[WC] Tl2MnF4 (I4/mmm): electron effective mass m* = 0.43 m_e
[DFT (r2SCAN)] ferroelectric LiNbO3 (R3c) (remark: doubtful): electron effective mass m* = 1.11 m_e
[HLE16] CsSrBi (P4/nmm), under 1 GPa pressure: electron effective mass m* = 0.26 m_e
[DFT (r2SCAN)] In2Al2BP5 (Cm): electron effective mass m* = 0.42 m_e